1. cubic perovskite lead titanate: r2SCAN+rVV10 harmonic mean of the directional hole effective masses 0.440 m_0
2. Zn3S2Te (I-4m2): r2SCAN+D3(BJ) (remark: doubtful) harmonic mean of the directional hole effective masses 0.327 m_0
3. InGa3S4 (P3m1), on the lattice of InGa3Se4: rev-vdW-DF2 harmonic mean of the directional hole effective masses 0.566 m_0
4. Cd2SnGeO6 (R3): AM05 harmonic mean of the directional hole effective masses 2.099 m_0
5. CdZnW2O8 (P2), +1.6% biaxial strain in the (100) plane: GGA-PBEsol (remark: doubtful) harmonic mean of the directional hole effective masses 1.089 m_0
6. magnesium metagermanate (MgGeO3) (R32), +2.4% biaxial strain in the (0001) plane, other dimensions held: GGA-PBEsol (remark: doubtful) harmonic mean of the directional hole effective masses 2.304 m_0, strain energy 14.13 meV/atom
7. CuPt-ordered InGaP2 (R3m), +1% uniaxial strain along [0001]: GLLB-SC harmonic mean of the directional hole effective masses 0.216 m_0
8. Zn5S3SeTe (Imm2): SCAN (remark: doubtful) harmonic mean of the directional hole effective masses 0.483 m_0
9. GaAlSb2 (Pm), +1.6% uniaxial strain along [010], other dimensions held: GGA-PBEsol (remark: doubtful: the gap is so narrow that the bands may be inverted) harmonic mean of the directional hole effective masses 0.063 m_0
10. HZO (HfZrO4) (P-4m2), +1.12% shear strain between [110] and [001]: GGA-PBE (remark: doubtful) harmonic mean of the directional hole effective masses 1.309 m_0
11. matlockite (PbFCl) (P4/nmm), at 2 GPa: GGA-PBEsol (remark: doubtful) harmonic mean of the directional hole effective masses 0.862 m_0
12. LiBiV4O12 (P-1): LAK harmonic mean of the directional hole effective masses 1.152 m_0
13. W3MoSe8 (Imm2), +3% uniaxial strain along [001]: rVV10 harmonic mean of the directional hole effective masses 0.864 m_0, strain energy 9.038 meV/atom, uniaxial tensile stress (negative in compression) 4.428 GPa
14. InGa2AlO6 (Cm), +1% biaxial strain in the (010) plane: revPBE+D3(BJ) (remark: doubtful) harmonic mean of the directional hole effective masses 4.692 m_0
15. In2Al3BN6 (P3m1): r²SCAN harmonic mean of the directional hole effective masses 0.671 m_0
16. Ga6N5P (P-6m2): PBE+D3(BJ) (remark: doubtful: the gap is so narrow that the bands may be inverted) harmonic mean of the directional hole effective masses 0.313 m_0